Mo (110), bare, reaction Hf(NMe2)4 → C8H23HfN4* + H* (by C-H scission; Hf(NMe2)4 = tetrakis(dimethylamido)hafnium) at a full inhibitor layer of trimethoxy(propyl)silane (bound by Si(nPr)(OMe)3 → SiC5H13O2* + CH2O* + ½ H2; 2.0 per nm²), less one molecule per cell,, supercell area 1.54 nm², p_gas = 10 Pa; transition-state theory on optB88-vdW//r²SCAN+rVV10 (remark: not checked against measurements; assumes that the H is carried off; with estimated vibrations); log10 of the net turnover frequency in s⁻¹ at 150 °C, neglecting competing reactions: 1.6; log10 of the net turnover frequency in s⁻¹ at 250 °C, neglecting competing reactions: 0.1; log10 of the net turnover frequency in s⁻¹ at 350 °C, neglecting competing reactions: -0.9
amorphous SiO2 with a methylated surface, used as a model of SiOCH, having 2.8 Si-CH3 and 1.4 OH per square nanometer, reaction [C2H3O2]* + Ru(EtCp)(NC4H4) → EtCp* + [C2H3O2]Ru(NC4H4) (Ru(EtCp)(NC4H4) = (ethylcyclopentadienyl)(pyrrolyl)ruthenium) at a full inhibitor layer of acetic acid (bound by AcOH + OH* → C2H3O2* + H2O; 0.7 per nm²), supercell area 1.45 nm², p_gas = 10 Pa; transition-state theory on ωB97M-V//r²SCAN+rVV10 (remark: not checked against measurements; a higher saddle may lie on the way; from a constrained structure, not a true saddle; one patch of a glass that a learned potential made; the by-product is still bonded; the constraint may raise the top; the slab may have a lower form; with estimated vibrations); log10 of the net turnover frequency in s⁻¹ at 150 °C, neglecting competing reactions: -41.3; log10 of the net turnover frequency in s⁻¹ at 250 °C, neglecting competing reactions: -33.8; log10 of the net turnover frequency in s⁻¹ at 350 °C, neglecting competing reactions: -28.7
bare W(110), reaction [O]* + Mo(CO)6 → [O]Mo(CO)5* + CO at a full inhibitor layer of CF3COOH (bound by CF3COOH → C2OF3* + O* + ½ H2; 3.4 per nm²), 1.48 nm² cell, gas at 10 Pa; transition-state theory on rev-vdW-DF2//r²SCAN+rVV10 (remark: not checked against measurements; no saddle was found; the products lie above the transition state; with estimated vibrations); log10 of the net turnover frequency in s⁻¹ at 150 °C, neglecting competing reactions: -12.5; log10 of the net turnover frequency in s⁻¹ at 250 °C, neglecting competing reactions: -9.6; log10 of the net turnover frequency in s⁻¹ at 350 °C, neglecting competing reactions: -7.7
amorphous Si3N4 with 4.3 NH2 and 4.3 NH per nm², reaction N-H* + Ru(EtCp)2 → N-Ru(EtCp)* + EtCpH (Ru(EtCp)2 = bis(ethylcyclopentadienyl)ruthenium) at a full inhibitor layer of hexafluoroacetylacetone (enol) (bound by Hhfac + NH2* → C5HO2F6* + NH3; 1.7 per nm²), 1.16 nm² cell, gas at 10 Pa; transition-state theory on rev-vdW-DF2//r²SCAN+rVV10 (remark: not checked against measurements; its edge-sharing tetrahedra may be unusually reactive; one patch of a glass that a learned potential made; the slab has a lower form; with estimated vibrations); log10 of the net turnover frequency in s⁻¹ at 150 °C, neglecting competing reactions: -35.9; log10 of the net turnover frequency in s⁻¹ at 250 °C, neglecting competing reactions: -28.3; log10 of the net turnover frequency in s⁻¹ at 350 °C, neglecting competing reactions: -23.2
OH-terminated amorphous Al2O3 (7.2 OH nm⁻²), reaction [C6H6N]* + MoOF4 → F* + [C6H6N]MoOF3 at a full inhibitor layer of aniline (bound by aniline + OH* → C6H6N* + H2O; 4.5 per nm²), less one molecule per cell,, supercell area 1.11 nm², p_gas = 10 Pa; transition-state theory on rev-vdW-DF2//r²SCAN+rVV10 (remark: not checked against measurements; from a constrained structure, not a true saddle; in the adsorbed product the ligand only bridges to the surface; its electronic state is in doubt; one patch of a glass that a learned potential made; the slab has a lower form; with estimated vibrations); log10 of the net turnover frequency in s⁻¹ at 250 °C, neglecting competing reactions: -1.6; log10 of the net turnover frequency in s⁻¹ at 400 °C, neglecting competing reactions: -1.5; log10 of the net turnover frequency in s⁻¹ at 550 °C, neglecting competing reactions: -1.3
bare Cu(111), reaction CoCp2 → C10H9Co* + H* (by C-H scission; CoCp2 = bis(cyclopentadienyl)cobalt) at a full inhibitor layer of aniline (bound by aniline → C6H6N* + ½ H2; 5.4 per nm²), less one molecule per cell,, 1.48 nm² cell, gas at 10 Pa; transition-state theory on rev-vdW-DF2//r²SCAN+rVV10 (remark: not checked against measurements; a higher saddle may lie on the way; an unconfirmed saddle; assumes that the H is carried off; with estimated vibrations); log10 of the net turnover frequency in s⁻¹ at 150 °C, neglecting competing reactions: -36.8; log10 of the net turnover frequency in s⁻¹ at 250 °C, neglecting competing reactions: -30.0; log10 of the net turnover frequency in s⁻¹ at 350 °C, neglecting competing reactions: -25.4
hydroxylated monoclinic ZrO2(-111), with 4.5 bridging OH per nm², reaction O-H* + Ru(tmm)(CO)3 → O-Ru(CO)3(tmm·H)* (Ru(tmm)(CO)3 = tricarbonyl(trimethylenemethane)ruthenium) at a full inhibitor layer of butanethiol (bound by BuSH + OH* → C4H9S* + H2O; 3.0 per nm²), 1.33 nm² cell, gas at 10 Pa; transition-state theory on optB88-vdW//r²SCAN+rVV10 (remark: not checked against measurements; other bonds change too; the product can fall back, so it assumes a further step that takes 1 s; with estimated vibrations); log10 of the net turnover frequency in s⁻¹ at 150 °C, neglecting competing reactions: -11.4; log10 of the net turnover frequency in s⁻¹ at 250 °C, neglecting competing reactions: -11.8; log10 of the net turnover frequency in s⁻¹ at 350 °C, neglecting competing reactions: -12.1
amorphous HfO2 with 6.7 OH per nm², reaction [C4H9O3P]H* + HfCl4 → [C4H9O3P]HfCl3* + HCl at a full inhibitor layer of butylphosphonic acid (bound by BuPO3H2 + OH* → PC4H10O3* + H2O; 3.3 per nm²), less one molecule per cell,, 1.19 nm² cell, gas at 10 Pa; transition-state theory on ωB97M-V//r²SCAN+rVV10 (remark: not checked against measurements; one patch of a glass that a learned potential made; the reference layer relaxed to a lower form; with estimated vibrations); log10 of the net turnover frequency in s⁻¹ at 150 °C, neglecting competing reactions: 1.5; log10 of the net turnover frequency in s⁻¹ at 250 °C, neglecting competing reactions: 3.5; log10 of the net turnover frequency in s⁻¹ at 350 °C, neglecting competing reactions: 4.0
clean (100) surface of TiN, reaction [C5H7O2]* + Mo(NMe2)4 → NMe2* + [C5H7O2]Mo(NMe2)3* (Mo(NMe2)4 = tetrakis(dimethylamido)molybdenum) at a full inhibitor layer of acetylacetone (enol) (bound by Hacac → C5H7O2* + ½ H2; 3.4 per nm²), less one molecule per cell,, supercell area 1.78 nm², p_gas = 10 Pa; transition-state theory on r²SCAN+rVV10 (remark: not checked against measurements; an unconfirmed saddle; other bonds change too; the product can fall back, so it assumes a further step that takes 1 s; with estimated vibrations); log10 of the net turnover frequency in s⁻¹ at 150 °C, neglecting competing reactions: -25.9; log10 of the net turnover frequency in s⁻¹ at 250 °C, neglecting competing reactions: -22.2; log10 of the net turnover frequency in s⁻¹ at 350 °C, neglecting competing reactions: -20.7
Ru (0001), bare, reaction Ru(EtCp)2 → C14H17Ru* + H* (by C-H scission; Ru(EtCp)2 = bis(ethylcyclopentadienyl)ruthenium) at a full inhibitor layer of 3-hexyne (bound by hexyne → C6H9* + ½ H2; 3.2 per nm²), supercell area 1.57 nm², p_gas = 10 Pa; transition-state theory on rev-vdW-DF2//r²SCAN+rVV10 (remark: not checked against measurements; an unconfirmed saddle; assumes that the H is carried off; with estimated vibrations); log10 of the net turnover frequency in s⁻¹ at 150 °C, neglecting competing reactions: -15.6; log10 of the net turnover frequency in s⁻¹ at 250 °C, neglecting competing reactions: -13.0; log10 of the net turnover frequency in s⁻¹ at 350 °C, neglecting competing reactions: -11.1
bare Co(0001), reaction [C2H3O2]* + MoO2Cl2 → Cl* + [C2H3O2]MoO2Cl* at a full inhibitor layer of acetic acid (bound by AcOH → C2H3O2* + ½ H2; 6.8 per nm²), 1.47 nm² cell, gas at 10 Pa; transition-state theory on rev-vdW-DF2//r²SCAN+rVV10 (remark: not checked against measurements; no saddle was found; the adsorbed precursor is ionized, so this holds only at about one per cell; the product can fall back, so it assumes a further step that takes 1 s; the products lie above the transition state; with estimated vibrations); log10 of the net turnover frequency in s⁻¹ at 250 °C, neglecting competing reactions: -12.9; log10 of the net turnover frequency in s⁻¹ at 400 °C, neglecting competing reactions: -13.0; log10 of the net turnover frequency in s⁻¹ at 550 °C, neglecting competing reactions: -13.0
dimerized Si(100)-(2×1) surface saturated with one H atom per dimer atom, reaction Si-H* + HfCp2Me2 → Si-Hf(C5H5)2Me* + CH4 (HfCp2Me2 = bis(cyclopentadienyl)dimethylhafnium), supercell area 1.18 nm², p_gas = 10 Pa; transition-state theory on ωB97M-V//r²SCAN+rVV10 (remark: r2SCAN+rVV10 missed its lab check on sticking probabilities); log10 of the net turnover frequency in s⁻¹ at 150 °C, neglecting competing reactions: -9.1; log10 of the net turnover frequency in s⁻¹ at 250 °C, neglecting competing reactions: -7.8; log10 of the net turnover frequency in s⁻¹ at 350 °C, neglecting competing reactions: -6.9; log10 of the net turnover frequency in s⁻¹ at 450 °C, neglecting competing reactions: -6.3
AlN(0001) fully covered by NH2 and NH3 in a 3:1 ratio, one per top Al site, reaction N-H* + HfCp2Cl2 → N-Hf(C5H5)2Cl* + HCl (HfCp2Cl2 = dichlorobis(cyclopentadienyl)hafnium), supercell area 1.00 nm², p_gas = 10 Pa; transition-state theory on optB88-vdW//r²SCAN+rVV10 (remark: r2SCAN+rVV10 missed its lab check on sticking probabilities; a higher saddle may lie on the way; an upper limit; crowded by its periodic images; the polar slab has an unscreened field); log10 of the net turnover frequency in s⁻¹ at 150 °C, neglecting competing reactions: -13.3; log10 of the net turnover frequency in s⁻¹ at 250 °C, neglecting competing reactions: -10.6; log10 of the net turnover frequency in s⁻¹ at 350 °C, neglecting competing reactions: -8.9; log10 of the net turnover frequency in s⁻¹ at 450 °C, neglecting competing reactions: -7.7